Crystal & Case & Theory & Remark & log₁₀(r(oxidised W)/r(SiO₂)), T = 250 °C & log₁₀(r(oxidised W)/r(SiO₂)), T = 400 °C & log₁₀(r(oxidised W)/r(SiO₂)), T = 550 °C \\
\hline
amorphous WO3 with 4.1 OH per nm² (a model of tungsten's native oxide) versus amorphous SiO2 with 4.1 OH per nm² & initial uptake of MoOCl4 with no inhibitor, precursor at 10 Pa & transition-state theory on HSE06-D3(BJ)//r2SCAN+rVV10 (no better than guessing on published processes) & r2SCAN+rVV10 missed its lab check on sticking probabilities; first steps on ideal surfaces, not a film's selectivity; one patch of a glass that a learned potential made; the slab has a lower form; this approach missed its lab check on selectivity; uptake on oxidised W may be too low & -0.1 & 0.2 & 0.4 \\